DFT results

## Ba2SrCaTi4O12 in I4/mmm
LDA results
G<sub>VRH</sub>: 114.7 GPa
Young's modulus E in the Hill approximation: 288.7 GPa
highest zone-center phonon frequency of the computed cell: 838.6 cm-1
ν<sub>H</sub>: 0.258
aggregate compressional wave velocity V<sub>P</sub>: 7.943 km/s
transverse sound velocity v<sub>t</sub> of the polycrystalline aggregate: 4.536 km/s

## Ni2SiGe in Pmc21
PET-OMat-S (machine-learned potential) results
G<sub>VRH</sub>: 56.87 GPa
Young's modulus E in the Hill approximation: 151.2 GPa

## Si2SnGe in P-4m2
PET-OMat-S (machine-learned potential) results
G<sub>VRH</sub>: 40.47 GPa
Young's modulus E in the Hill approximation: 99.65 GPa
formation energy referenced to the F-43m phases of SiSn and SiGe: 32.24 meV atom⁻¹
ν<sub>H</sub>: 0.231
aggregate compressional wave velocity V<sub>P</sub>: 5.293 km/s
transverse sound velocity v<sub>t</sub> of the polycrystalline aggregate: 3.129 km/s

## Si<sub>5</sub>Ge<sub>3</sub> in No. 215
PBEsol results
G<sub>VRH</sub>: 58.48 GPa
Young's modulus E in the Hill approximation: 142.5 GPa
elastic modulus C<sub>11</sub>: 142.8 GPa
elastic modulus C<sub>12</sub>: 55.20 GPa
elastic modulus C<sub>44</sub>: 70.97 GPa
ν<sub>H</sub>: 0.218

## Sr<sub>3</sub>CaHg<sub>2</sub>Sn<sub>2</sub> in No. 115
PBE results
G<sub>VRH</sub>: 23.93 GPa
Young's modulus E in the Hill approximation: 57.42 GPa
highest zone-center phonon frequency of the computed cell: 146.5 cm-1
formation energy referenced to the Fm-3m phases of Sr<sub>2</sub>HgSn and Ca<sub>2</sub>HgSn: 6.089 meV atom⁻¹
ν<sub>H</sub>: 0.200
aggregate compressional wave velocity V<sub>P</sub>: 3.234 km/s

## Na2Se in I4/mmm
SevenNet-l3i5+D3(BJ) (machine-learned potential) results
G<sub>VRH</sub>: 15.87 GPa
Young's modulus E in the Hill approximation: 40.35 GPa
elastic modulus C<sub>11</sub>: 49.33 GPa
elastic modulus C<sub>12</sub>: 19.42 GPa
elastic modulus C<sub>44</sub>: 16.50 GPa

## Bi<sub>4</sub>Te<sub>5</sub>Se in No. 160
PBE+D3(BJ) results
G<sub>VRH</sub>: 23.03 GPa
Young's modulus E in the Hill approximation: 57.51 GPa
ν<sub>H</sub>: 0.248

## TiNb<sub>2</sub>Al<sub>8</sub> in No. 12
PET-OMat-S (machine-learned potential) results
G<sub>VRH</sub>: 80.42 GPa
Young's modulus E in the Hill approximation: 196.7 GPa
highest zone-center phonon frequency of the computed cell: 344.1 cm-1
formation energy referenced to the C2/m phases of Nb<sub>3</sub>Al<sub>8</sub> and Ti<sub>3</sub>Al<sub>8</sub>: 4.614 meV atom⁻¹

## Sc<sub>4</sub>Pd<sub>3</sub>PtSb<sub>4</sub> in No. 215
r²SCAN results
G<sub>VRH</sub>: 52.93 GPa
Young's modulus E in the Hill approximation: 137.2 GPa
highest zone-center phonon frequency of the computed cell: 245.2 cm-1
formation energy referenced to the F-43m phases of ScPdSb and ScPtSb: 1.865 meV atom⁻¹
ν<sub>H</sub>: 0.296
aggregate compressional wave velocity V<sub>P</sub>: 4.876 km/s

## HfZrN<sub>2</sub> in No. 123
PET-OMAD-S (machine-learned potential) results
G<sub>VRH</sub>: 145.6 GPa
Young's modulus E in the Hill approximation: 366.9 GPa
elastic modulus C<sub>11</sub>: 437.1 GPa
elastic modulus C<sub>12</sub>: 224.8 GPa
elastic modulus C<sub>13</sub>: 101.7 GPa
elastic modulus C<sub>33</sub>: 564.8 GPa

## Pb<sub>3</sub>GeSn<sub>2</sub> in No. 156
PET-OMat-S (machine-learned potential) results
G<sub>VRH</sub>: 11.90 GPa
Young's modulus E in the Hill approximation: 31.69 GPa
elastic modulus C<sub>11</sub>: 50.33 GPa
elastic modulus C<sub>12</sub>: 24.59 GPa
elastic modulus C<sub>13</sub>: 19.68 GPa
elastic modulus C<sub>33</sub>: 54.33 GPa

## Al<sub>5</sub>PAs<sub>4</sub> in No. 82
SevenNet-0 (machine-learned potential) results
G<sub>VRH</sub>: 36.62 GPa
Young's modulus E in the Hill approximation: 94.54 GPa
elastic modulus C<sub>11</sub>: 117.3 GPa
elastic modulus C<sub>12</sub>: 51.50 GPa
elastic modulus C<sub>13</sub>: 57.65 GPa
elastic modulus C<sub>33</sub>: 110.2 GPa